crystal & case & theory & remark & result \\
\hline
hcp Ru(0001) / L12 Al3Lu(111) junction & written bottom/top, 13:3 surface unit cells matched, mismatch strain up to 2.3%, each crystal twisted by 16° from the previous one (close-packed rows) & r2SCAN meta-GGA & an idealized interface & net Bader charge per area of the lower Ru -9.2 e/nm²; net Bader charge per area of the upper Al3Lu 9.2 e/nm² \\
Ru(0001)/ScAl(110) contact with hcp Ru below and CsCl-type ScAl above & written bottom/top, 10:4 surface unit cells matched, mismatch strain up to 0.9%, each crystal twisted by 6° from the previous one (close-packed rows) & r2SCAN meta-GGA & an idealized interface & net Bader charge per area of the lower Ru -9.2 e/nm²; net Bader charge per area of the upper ScAl 9.2 e/nm² \\
the hcp Ru(0001) / Pnma Rh2Si(010) junction & listed from the bottom up, matched at 12:2 surface cells, strained by up to 2.4%, each crystal's close-packed rows turned from the last one's by 3° & r2SCAN meta-GGA & an idealized interface & net Bader charge per area of the lower Ru 0.1 e/nm²; net Bader charge per area of the upper Rh2Si -0.1 e/nm² \\
interface between hcp Ru(0001) and bcc Mo(001) & written bottom/top, 5:3 surface unit cells matched, mismatch strain up to 2.6%, each crystal twisted by 14° from the previous one (close-packed rows) & r2SCAN meta-GGA & an idealized interface; a lower structure may exist & net Bader charge per area of the lower Ru -4.8 e/nm²; net Bader charge per area of the upper Mo 4.8 e/nm² \\
hcp Ru(0001) / 7 atomic planes of N-terminated rock-salt TiN(111) / CsCl-type RuAl(110) junction & films in order from the bottom, supercell of 12/10/6 surface cells, strained ≤ 3.8% to match, close-packed rows of each film at 27° then 21° to those of the film below & r2SCAN meta-GGA & an idealized interface & net Bader charge per area of the lower Ru 5.0 e/nm²; net Bader charge per area of the TiN -13.2 e/nm²; net Bader charge per area of the upper RuAl 8.1 e/nm² \\
the hcp Ru(0001) / 6 atomic planes of O-terminated rutile RuO2(100) / hcp Ru(0001) junction & listed from the bottom up, matched at 12:5:12 surface cells, strained by up to 3%, close-packed rows parallel & r2SCAN meta-GGA & an idealized interface; a layer is distorted or partly rebuilt & net Bader charge per area of the lower Ru 3.4 e/nm²; net Bader charge per area of the RuO2 -6.9 e/nm²; net Bader charge per area of the upper Ru 3.4 e/nm² \\
hcp Ru(0001) / C54 TiSi2(001) junction & listed from the bottom up, matched at 3:1 surface cells, strained by up to 1%, close-packed rows parallel, with a the shortest axis and c the longest & r2SCAN meta-GGA & an idealized interface & net Bader charge per area of the lower Ru -5.2 e/nm²; net Bader charge per area of the upper TiSi2 5.2 e/nm² \\
Ru(0001)/RhAl(110) contact with hcp Ru below and CsCl-type RhAl above & stacking listed from the bottom, 15:8 coincidence supercell, up to 1.9% strain, close-packed rows aligned & r2SCAN meta-GGA & an idealized interface & net Bader charge per area of the lower Ru -3.2 e/nm²; net Bader charge per area of the upper RhAl 3.2 e/nm² \\